{"compound": "MnSrF5", "space_group": "C2/c, monoclinic", "method": "r2SCAN+U", "largest atomic moment [μB]": 3.25, "magnetisation [T]": 0.00, "lead of parallel spins over the best other order [meV per magnetic atom]": -24}
{"compound": "Fe5Co2", "space_group": "R-3m", "method": "r²SCAN", "largest atomic moment [μB]": 3.00, "magnetisation [T]": 2.50, "size of the spin polarisation at Fermi level [%]": 6, "lead of parallel spins over the best other order [meV per magnetic atom]": 200}